First-principles data

## bulk GaN (P63mc) in which silicon occupies 6.25% of the gallium positions (impurity density 2.7×10²¹ cm⁻³), periodic dopants in the neutral charge state, lattice vectors of the r2SCAN-relaxed undoped host, spin-orbit effects omitted
DFT (r2SCAN) results
remark: the same calculation in HSE06 missed its lab check
calculated host band gap change from the same number of free electrons alone (jellium countercharge, no dopant atoms): -0.053 eV
optical band gap widening (undoped host, same electron concentration, jellium background): 2.169 eV
optical effective mass for the same electron doping modelled by a uniform neutralising background instead of dopants: 0.637 m_0
Drude plasma frequency of the pristine host with the same electron concentration and a uniform compensating background: 2.44 eV

## single He atom on a freestanding h-BN monolayer with one N vacancy, TS for traversing the defect, its two faces distinct once relaxed, one named upper by convention
HSE06-D3(BJ) on r2SCAN+rVV10 geometries results
total spin moment M_s: 1 μ_B
calculated E_g at Γ (71-atom periodic sheet): 2.41 eV

## amorphous InGaZnO4, O atom (neighbours In at 2.08 Å (which has 5 O), In at 2.11 Å (5 O), In at 2.14 Å (6 O)), defect-free, quenched sample 4, 1 eV broadening, energy scale calibrated to ZnO's measured peak
r2SCAN with a full core hole results
remark: such values missed their lab check; a learned potential made the glass
O K-edge absorption threshold (taken at a cross-section of 0.25 Mb): 531.16 eV
normalized first moment of the O K-edge XAS spectrum over 528–548 eV: 538.00 eV
O K-edge XANES peak energy (peak 1 of 4): 532.8 eV
O K-edge photoabsorption peak location (no. 2 of 4): 534.8 eV
energy of the 3rd of 4 peaks in the O K-edge XAS spectrum: 537.1 eV
location of the 4th of 4 maxima in the O K-edge absorption cross-section: 542.2 eV

## RuAl (space group Pm3̄m), surface step running in the [010] direction on the (100) facet with aluminum termination, unreconstructed, one layer high, from the vicinal (301) surface with terraces 8.9 Å wide, second lowest-energy edge termination in PBEsol at midway chemical potentials, whose least coordinated atom is Al with 8 neighbours, with 0.5 fewer Al atoms per period than the crystal and its terraces would have, for the Al atom with 11 neighbours within 3.09 Å
DFT-PBEsol results
z − z_bulk (z along the outward normal of the vicinal surface): -0.04 Å
mean signed deviation of bond lengths from their bulk values: -0.8 %

## Ru (space group Fm-3m), Pt on Ru's site at the intrinsic stacking fault on (111), relative to its site in the bulk
PBEsol on rescaled r2SCAN geometries (VASP) results
remark: not checked against measurements
segregation energy in a hexagonally stacked layer 1.1 Å from the fault centre: 0.429 eV
segregation energy in a cubic-stacked layer 3.2 Å from the fault centre: 0.108 eV
segregation energy in a cubic-stacked layer 5.4 Å from the fault centre: -0.027 eV

## amorphous SiO₂ bearing 4.1 OH groups per square nanometer, surface O atom (bonded to Si, and to Si of the adsorbate; 0.2 Å below the adsorbate-free surface's top heavy atom) beside reacted SiF2 (inserted into a surface Si-O bond), adsorbed at an areal density of 0.69/nm²
r2SCAN on r2SCAN+rVV10 geometries results
remark: one small patch, and a learned potential made the glass; the surface is metastable, as it has a lower form; other products may be lower
ground-state partial charge on O from Bader analysis: -1.60 e
final-state partial charge on O from Bader analysis, including the charge of the core hole: -0.89 e

## amorphous In-Ga-Zn oxide (In:Ga:Zn = 3:2:1), O atom (bonded to 3 In and 1 Zn; to 2 In and 1 Zn without the defect; 3.59 Å from the defect) at an O vacancy (charge +2; the missing O was bonded to 4 In; nearest metals In at 2.4 Å, In at 2.6 Å, In at 2.6 Å, In at 2.7 Å and Ga at 3.8 Å)
DFT (r2SCAN) results
remark: not checked against measurements; a learned potential made the glass; without the cell's charged background, about 0.2 eV higher per unit of positive charge; with the core hole its sign may differ
initial-state oxygen 1s core-electron binding energy minus its mean value in the film without defects: 0.11 eV
O 1s BE shift (initial state only, same atom, defective minus pristine): 0.07 eV

## CuAl₂ (space group I4/mcm), point defect Ni_{Al}, chemical-potential range limited by precipitation of the pure elements or by vacancies forming spontaneously, without other compounds as competing phases
PBEsol on r2SCAN geometries results
remark: not checked against measurements
solution energy of Ni under Cu-rich conditions, relative to bulk Ni: 0.04 eV
solution energy of Ni under Al-rich conditions, relative to bulk Ni: 0.30 eV

## HfO2/SiO2 on Si(001), Si atom (bonded to 1 P at 2.27 Å and 3 Si at 2.32 to 2.35 Å; bonded to the added P; 2.0 Å into the Si from the Si/SiO2 interface at the channel's upper face) at a Si dangling bond (backed by two Si and one O) with P in place of the Si (charge 0; 0.5 Å into the Si from the Si/SiO2 interface at the channel's upper face) in a stack
HSE06 ΔSCF results
remark: atoms' shifts narrowly missed their lab check; one small model of the interface; the frozen core made Si's shifts 12% too large in test molecules
Si 2p binding energy shift with respect to the average in the interior of defect-free silicon: -0.10 eV

## a free-standing (010) film of 6 cation layers cut from polar orthorhombic (Pca21) HfO2, polar axis c, bare
HSE06 on r2SCAN+rVV10 geometries results
remark: this method missed its lab check; the k-mesh can miss a band edge
E_vac − E_VBM(bulk) averaged over both surfaces: 8.61 eV

## clean (100)-oriented TiN surface, Hf atom (in C6H18HfN3; bonded to 3 N, and to N of the surface) of the adsorbed product of the step Hf(NMe2)4 → Hf(NMe2)3* + NMe2*, adsorbed at an areal density of 0.86/nm²
r2SCAN+rVV10 results
remark: the program warned about the relaxation's electronic state; the product may have lower forms
d_min(Hf–N): 2.03 Å
maximum Hf–N bond length: 2.12 Å
adsorbate–substrate bond distance d(Hf–N): 2.06 Å
vertical distance above the highest heavy atom of the adsorbate-free surface: 2.2 Å

## reaction SiH₂(NSi₂H₆)(g) + e⁻ → SiH₂⁺(g) + NSi₂H₆(g) + 2e⁻
CCSD(T)//ωB97X-D3(BJ) results
remark: not checked against measurements
0 K thermochemical threshold energy: 12.85 eV

## non-crystalline In–Ga–Zn oxide with [In]:[Ga]:[Zn] = 5:1:6, H atom (of a hydroxyl; nearest O at 0.966 and 2.38 Å; its O has In at 2.16 Å (which has 6 O), Zn at 2.16 Å (5 O), Zn at 2.18 Å (5 O)) at interstitial H (charge +1; as a hydroxyl; nearest metals Zn at 2.6 Å, Zn at 2.6 Å, In at 2.6 Å, Zn at 2.8 Å and Zn at 2.8 Å)
HSE06 on r2SCAN geometries results
remark: such values missed their lab check, which had only other elements; a learned potential made the glass; includes a lasting rearrangement of the glass
electric quadrupole coupling constant C_Q of the ²H nucleus: 0.304 MHz
electric field gradient asymmetry parameter: 0.04

## Ga-doped wurtzite Al₀.₆₇Sc₀.₃₃N with Ga on 50% of cation sites, fully relaxed, single Ga₂₄Sc₁₆Al₈N₄₈ SQS
r2SCAN+rVV10 results
remark: this method missed its lab check
ε∞ (E ⊥ c): 5.54
optical dielectric constant along the c-axis: 5.74

## YRh₂Si (space group P6₃/mmc), cell and coordinates from the r²SCAN meta-GGA
hybrid DFT (HSE06) results
average carrier speed at the Fermi level: 6.01 ×10⁵ m/s

## the gas-phase dissociative electron attachment e⁻ + InMe2F → InMe2⁻ + F
r2SCAN-D4//ωB97X-D3(BJ) results
remark: not checked against measurements
0 K thermochemical threshold energy: 4.00 eV